ammonium hexachloropalladate (Fm-3m, cubic); r²SCAN+rVV10; mean N Bader volume 14.4 Å³; mean H Bader volume 2.8 Å³; mean Pd Bader volume 12.5 Å³; mean Cl Bader volume 27.4 Å³
RhCo₂Sc₄ (R-3m, rhombohedral); r2SCAN; G 45.8 GPa; Young modulus 117 GPa; Poisson ratio (ν) 0.27; calculated density 5.41 g/cm³; bulk modulus 85.3 GPa; universal elastic anisotropy index 1.3
LaAu2Si2 (I4/mmm); r2SCAN (remark: metallic, and in good metals electrons carry most of the heat); electronic thermal conductivity from the Wiedemann–Franz law at 300 K 42 W m-1 K-1; Pugh's ratio B/G 2.12; P-wave velocity VP 4.36 km s⁻¹; sound velocity vT (shear mode) 2.35 km s⁻¹; average speed of sound 2.62 km s⁻¹; θD 290 K; κL,min 0.69 W m-1 K-1
C₁₀H₅F₅Fe (P2₁/m, monoclinic); r²SCAN+rVV10; distance to the convex hull 483 meV/atom; cohesive energy of the solid 5.06 eV per atom; calculated density 2.13 g/cm³